1. orthorhombic RuGe2 [Cmce, No. 64]: MACE-MPA-0 (machine-learned potential) Hill-averaged shear modulus GH 35.51 GPa, VRH-averaged elastic modulus E 98.04 GPa, VRH Poisson's ratio 0.380, polycrystalline P-wave velocity 4.740 km/s, speed of sound (shear waves, polycrystal) 2.083 km/s, Debye temperature ΘD from the average sound velocity 274.1 K
2. cubic CaB6 [Pm-3m, No. 221], constrained to the YB6 lattice: PBE Hill-averaged shear modulus GH 88.79 GPa, VRH-averaged elastic modulus E 226.8 GPa, second-order elastic constant C11 471.4 GPa, second-order elastic constant C12 18.88 GPa, second-order elastic constant C44 41.78 GPa; vs measured: unstrained CaB6 (Pm-3m): Young's modulus = 451.11 GPa (293 K)